First-principles data

| Formula | Symmetry | System | Method | Result |
|---|---|---|---|---|
| Pt3Pd2Cu | P-3m1 | at 3 GPa | r2SCAN+SOC | calculated E_gap 0.00 eV |
| Hg2ZnSe3 | P-3m1 | - | PBEsol | cell volume per atom 21.4 Å3/atom |